{"formula": "Ra2AmSbO6", "sg": "R-3m", "xc": "DFT (r2SCAN)", "site moments (Am) [μB]": 5.37}
{"formula": "Y2MgIr3Ge4", "sg": "P-4m2", "xc": "DFT (r2SCAN)", "field gradient Vzz (Y) [×10²¹ V/m²]": 3.84, "field gradient's asymmetry (Y)": 0.19, "field gradient Vzz (Mg) [×10²¹ V/m²]": 0.77, "field gradient's asymmetry (Mg)": 0.00, "quadrupole coupling size (Mg) [MHz]": 3.70, "highest NQR line (Mg) [MHz]": 1.11}
{"formula": "Hf3In5", "sg": "Cmmm", "xc": "DFT (r2SCAN)", "nearest neighbours (Hf–In) [Å]": 3.02, "nearest neighbours (In–In) [Å]": 3.07}
{"formula": "Hf2AuSb3", "sg": "P-4m2", "xc": "hybrid DFT (HSE06)", "computed band gap [eV]": 0.00}
{"formula": "C13H8Cl2N6O2", "sg": "P-1", "xc": "hybrid DFT (HSE06)", "computed band gap [eV]": 2.66}
{"formula": "Y2InSbO7", "sg": "Imma", "measured": "Y2InSbO7 (pyrochlore, Fd-3m): optical gap = 2.62 eV", "xc": "GW (G₀W₀@r2SCAN)", "computed least direct gap [eV]": 4.60, "quasiparticle weight at valence top": 0.78, "quasiparticle weight at conduction bottom": 0.83, "computed band gap with spin-orbit coupling [eV]": 4.61, "computed least direct gap with spin-orbit coupling [eV]": 4.61}
{"formula": "C7H7CaNO6", "sg": "C2/c", "xc": "r2SCAN+rVV10", "bulk modulus [GPa]": 25}
{"formula": "HgAlSeBr", "sg": "P3m1", "xc": "r2SCAN+rVV10", "volume [Å³/atom]": 29.0}
{"formula": "Sr5In", "sg": "C2/m", "xc": "DFT (r2SCAN)", "elastic constant (C44) [GPa]": 12.2, "elastic constant (C55) [GPa]": 7.7, "elastic constant (C66) [GPa]": 12.8, "elastic constant (C15) [GPa]": -1.8, "elastic constant (C25) [GPa]": -3.8, "elastic constant (C35) [GPa]": 4.5}
{"formula": "Sc6ZnSb2", "sg": "P-62m", "xc": "DFT (r2SCAN)", "unscreened plasma energy of free electrons [eV]": 1.67, "least unscreened plasma energy over polarisations [eV]": 1.36, "lowest plasmon [eV]": 14.51, "sunlight absorbed by an opaque piece [%]": 53, "daylight through a 10 nm film [%]": 38, "width of hyperbolic range [eV]": 0.00}
{"formula": "BaSrAg2Sb2", "sg": "P-3m1", "xc": "hybrid DFT (HSE06)", "computed band gap [eV]": 0.46}
{"formula": "Cd3MnBr8", "sg": "R-3m", "xc": "r2SCAN+U+rVV10", "volume [Å³/atom]": 28.4}
{"formula": "CsCoRuCl6", "sg": "C2", "xc": "r2SCAN+U+rVV10", "formation energy [eV/atom]": -1.18}
{"formula": "calcium ferrite-type MgAl2O4", "xc": "DFT (r2SCAN)", "electron effective mass [m_e]": 0.40}
{"formula": "Tb3YS6", "sg": "R-3", "xc": "r2SCAN+rVV10", "electron density of states mass [m_e]": 4.2, "effective density of conduction states at 300 K [per cm³]": 2.1e+20, "distance to the next conduction band [eV]": 0.00, "hole mass [m_e]": 1.2, "hole density of states mass [m_e]": 1.9, "effective density of valence states at 300 K [per cm³]": 6.8e+19}
{"formula": "Cs2NaMn(CN)6", "sg": "P2_1/c", "xc": "DFT (r2SCAN)", "electron density of states mass [m_e]": 8.2, "effective density of conduction states at 300 K [per cm³]": 5.9e+20, "distance to the next conduction band of its spin [eV]": 0.00, "distance to the conduction bottom of the other spin [eV]": 2.52, "hole mass [m_e]": 13, "hole density of states mass [m_e]": 4.9}
{"formula": "Ba4Nb4O11", "sg": "P4/mmm", "xc": "DFT (r2SCAN)", "states at the Fermi level [per eV per atom]": 0.22}
{"formula": "La5Mg2Ru3", "sg": "I2_13", "xc": "DFT (r2SCAN)", "colour CIELAB (L*)": 80, "colour CIELAB (a*)": 0.00, "colour CIELAB (b*)": -1, "colour CIELAB (C*)": 1}
{"formula": "SiO2", "sg": "Ama2", "xc": "DFT (r2SCAN)", "electron density of states mass [m_e]": 0.56, "effective density of conduction states at 300 K [per cm³]": 1e+19, "distance to the next conduction band [eV]": 2.03, "hole mass [m_e]": 4.9, "hole density of states mass [m_e]": 5.4, "effective density of valence states at 300 K [per cm³]": 3.2e+20}
{"formula": "Ni4Pt5", "sg": "P1", "xc": "DFT (r2SCAN)", "sizes of spin moments (with spin-orbit coupling, Ni) [μB]": 0.99, "sizes of spin moments (with spin-orbit coupling, Pt) [μB]": 0.30, "net spin moment (with spin-orbit coupling) [μB per formula unit]": 5.11}
{"formula": "Y2Pd4Al3", "sg": "Cmce", "xc": "DFT (r2SCAN)", "interband ε2 (3 eV)": 10, "interband ε2 (5 eV)": 7.4}
{"formula": "CePaTe4", "sg": "Imm2", "xc": "r2SCAN+rVV10", "mean Bader basin volume (Ce) [Å³]": 21.8, "mean Bader basin volume (Pa) [Å³]": 22.5, "mean Bader basin volume (Te) [Å³]": 36.0}
{"formula": "AgCrBr4", "sg": "P2/m", "xc": "r2SCAN+U+rVV10", "electron effective mass [m_e]": 2.80}
{"formula": "Ba3Al2SnSi", "sg": "Imm2", "xc": "DFT (r2SCAN)", "nearest neighbours (Al–Al) [Å]": 2.57, "nearest neighbours (Al–Si) [Å]": 2.60, "nearest neighbours (Al–Sn) [Å]": 2.72, "nearest neighbours (Ba–Al) [Å]": 3.49, "nearest neighbours (Ba–Sn) [Å]": 3.59}
{"formula": "Pa7Te", "sg": "Fm-3m", "xc": "DFT (r2SCAN)", "electrons per atom (filled shells, Te 5p)": 3.5, "band centre from the Fermi level (filled shells, Te 5p) [eV]": -4.84}
{"formula": "Mo5Cr3", "sg": "Cmmm", "xc": "DFT (r2SCAN)", "remark": "metallic, and in good metals electrons carry most of the heat", "bulk over shear modulus": 1.92, "longitudinal sound speed [km/s]": 6.42, "transverse sound speed [km/s]": 3.56, "mean sound speed [km/s]": 3.96, "Debye temperature [K]": 487, "minimum lattice thermal conductivity [W/(m K)]": 1.3}
{"formula": "Zr2Ag4Zn3", "sg": "Fmmm", "xc": "DFT (r2SCAN)", "unscreened plasma energy of free electrons [eV]": 3.42, "least unscreened plasma energy over polarisations [eV]": 3.36, "lowest plasmon [eV]": 11.68, "plasmonic quality −ε1/ε2 at 633 nm": 0.24, "sunlight absorbed by an opaque piece [%]": 40, "daylight through a 10 nm film [%]": 28}
{"formula": "LaNi2Al", "sg": "R-3m", "xc": "DFT (r2SCAN)", "quadrupole coupling size (Ni) [MHz]": 22.8, "highest NQR line (Ni) [MHz]": 11.4, "field gradient Vzz (Al) [×10²¹ V/m²]": 4.10, "field gradient's asymmetry (Al)": 0.00, "quadrupole coupling size (Al) [MHz]": 14.5, "highest NQR line (Al) [MHz]": 4.36}
{"formula": "YbPdSn", "sg": "P-62m", "xc": "DFT (r2SCAN)", "field gradient Vzz (Sn) [×10²¹ V/m²]": -10.6, "field gradient's asymmetry (Sn)": 0.11}
{"formula": "DyNiSi2", "sg": "Cmcm", "xc": "DFT (r2SCAN)", "formation energy [eV/atom]": -0.89}
{"formula": "Na2MnS3", "sg": "C2/m", "xc": "DFT (r2SCAN)", "formation energy [eV/atom]": -1.09}
{"formula": "WNi4", "sg": "I4/m", "xc": "DFT (r2SCAN)", "states at the Fermi level [per eV per atom]": 0.87}